First-principles data

r²SCAN gives monoclinic CoFeO(PO₄) (space group C2/c, monoclinic) an energy of formation of -1.91 eV per atom.
PBE gives monoclinic BiCdO₂Cl (space group P2₁/m, monoclinic) an energy of formation of -1.21 eV per atom.
HSE06 gives rhombohedral La₂ScAlO₆ (space group R-3, rhombohedral) an energy of formation of -3.54 eV per atom.
r²SCAN predicts that orthorhombic Na₅InS₄ (space group Pmmn, orthorhombic) has an energy of formation of -1.22 eV per atom.
r2SCAN+D3 predicts that tetragonal gold(I) iodide (space group P4₂/ncm, tetragonal) has an energy of formation of -0.03 eV per atom. Experimentally, AuI (P42/ncm) has a formation enthalpy of 0.2 kcal/mol (298 K).
PBE predicts that tetragonal Hf₃Au₂ (space group P4₂/mnm, tetragonal) has an energy of formation of -0.39 eV per atom.
r2SCAN+U gives monoclinic CuMoF₈ (space group P2₁, monoclinic) an energy of formation of -2.32 eV per atom.
r²SCAN gives TiNbMo (space group I4mm) an energy of formation of -0.05 eV per atom.